{"formula": "La6Pt4CuAuIn6", "sg": "P-62m, No. 189", "xc": "HSE06", "volume [Å³/atom]": 24.1}
{"formula": "PtAuMgAg", "sg": "P2/m, No. 10", "xc": "PBEsol", "volume [Å³/atom]": 16.3}